Calculated properties

monoclinic CaBiSe3 (space group No. 12) was studied in HSE06, where its volume per atom equals 31.5 A^3/atom.